Calculated properties

Si(111), with one H on each top Si atom, etch step (*Si)GeHCl2 + HF(g) + H2O(g) → *SiH + GeHCl2F(g) + H2O(g) (HF breaking the last Ge-Si back bond, with H2O as the proton's relay), 1.15 nm² cell
functional: HSE06-D3(BJ)//r2SCAN+rVV10
remark: its k-points omit Γ, so the gap may be too wide
lowest unoccupied energy level of the slab relative to vacuum after the reaction step and removal of any gaseous product: -3.42 eV